First-principles data

According to r2SCAN meta-GGA, Ca3AlNSb2 in Immm has a calculated energy band gap of 0.0 eV.